Relaxed structures from a DFT study of interstitial Ag in InAlP2 (P-4m2)

They can include metastable forms and reference structures, such as a clean host or a free molecule. Learned potentials proposed many of the starting structures, and made any amorphous part.

A periodic cell (AgAl12In12P24, charge +3), relaxed in DD-RSH-CAM with forces of up to 0.12 eV/Å left:
49
Lattice="-4.0164 -8.0328 -5.6938 4.0164 -8.0328 5.6938 -8.0328 4.0164 5.6938" pbc="T T T"
Al -5.991 -6.097 -2.862
Al -1.951 -5.891 -2.653
Al -1.969 -10.166 -2.648
P -5.854 -4.034 -1.639
P -6.005 -8.033 -1.504
P -1.983 -12.155 -1.444
P -1.977 -8.026 -1.44
P -1.965 -3.909 -1.443
In -7.867 -4.026 -0.22
In -4.028 -12.06 0.035
In -4.023 -8.028 0.05
In -3.98 -4.013 0.066
Ag -10.015 -4.012 1.532
P 0.095 -14.095 1.611
P -3.995 -10.053 1.571
P 0.04 -10.066 1.563
P -8.06 -6.01 1.567
P -4.009 -6.024 1.59
P 0.015 -5.998 1.588
P -8.047 -2.02 1.553
P -3.999 -1.994 1.587
P 0.064 -1.981 1.634
Al -6.009 -10.032 2.82
Al -1.977 -10.022 2.815
Al -6.01 -2.041 2.844
Al -6.017 -5.984 2.851
Al -2.002 -6.013 2.862
Al -2.003 -1.984 2.879
P -6.014 -12.062 4.093
P -6.028 -8.024 4.092
P -1.999 -8.039 4.134
P 1.895 -8.038 4.084
P -6.01 -4.008 4.15
P -1.97 -4.008 4.144
P -6.027 -0.013 4.1
In -4.031 -8.027 5.628
In -4.044 -0.008 5.649
In -7.958 -8.059 5.697
In -0.044 -8.044 5.716
In -7.965 -4.005 5.731
In -3.989 -4.014 5.66
In -7.95 0.022 5.718
P -3.995 -6.038 7.23
P -4.007 -2.002 7.242
P 0.034 -6.041 7.259
Al -5.993 -6.032 8.522
Al -1.984 -6.049 8.509
Al -6.008 -2.006 8.529
In -4.14 -4.038 11.2

A periodic cell (AgAl12In12P24, charge +2, net moment 1 μB), relaxed in DD-RSH-CAM with forces of up to 0.11 eV/Å left:
49
Lattice="-4.0164 -8.0328 -5.6938 4.0164 -8.0328 5.6938 -8.0328 4.0164 5.6938" pbc="T T T"
Al -5.992 -6.084 -2.859
Al -1.98 -10.166 -2.681
Al -1.964 -5.896 -2.685
P -5.858 -4.03 -1.637
P -1.99 -12.143 -1.457
P -6 -8.037 -1.522
P -1.98 -8.028 -1.462
P -1.966 -3.921 -1.462
In -7.851 -4.022 -0.187
In -4.029 -12.059 0.042
In -4.021 -8.033 0.046
In -3.974 -4.012 0.068
Ag -10.007 -4.014 1.518
P 0.07 -14.086 1.583
P 0.028 -10.057 1.551
P -3.998 -10.049 1.57
P -8.04 -6.019 1.567
P -4.005 -6.028 1.579
P 0.01 -6.008 1.574
P -8.029 -2.014 1.559
P -3.996 -1.997 1.581
P 0.046 -1.988 1.602
Al -6.007 -10.039 2.837
Al -1.981 -10.019 2.824
Al -6.007 -5.998 2.855
Al -2 -6.017 2.864
Al -6.001 -2.028 2.854
Al -1.997 -1.996 2.876
P -6.013 -12.061 4.121
P -6.02 -8.028 4.108
P -2 -8.035 4.136
P 1.897 -8.036 4.077
P -6.004 -4.011 4.148
P -1.976 -4.012 4.145
P -6.018 -0.008 4.119
In 3.879 -8.047 5.533
In -7.968 -8.052 5.701
In -4.022 -8.029 5.651
In -0.039 -8.038 5.724
In -7.968 -4.008 5.724
In -3.988 -4.017 5.676
In -7.959 0.014 5.721
In -4.023 -0.008 5.665
P -3.995 -6.035 7.24
P -4.002 -2.005 7.248
P 0.027 -6.036 7.263
Al -6.004 -6.031 8.515
Al -1.985 -6.042 8.527
Al -6.012 -2.003 8.522
